First-principles data

| compound | functional | volume per atom [Å³/atom] |
|---|---|---|
| O3-type NaCoO₂ | DFT-PBEsol | 9.3 |